Calculated properties

We ran r²SCAN on V_O + H near the interface of m-HfO₂(001) on amorphous SiO₂ (in the amorphous SiO₂, 2.0 Å away from interface 1) (remark: one site in one model; a metastable level in HSE06; the passivant doesn't stay bonded at the defect; includes a wider rearrangement of the stack; the same calculation in HSE06 missed its lab check) and found that its E(+3/+2) − E_v, m-HfO₂ is 4.17 eV.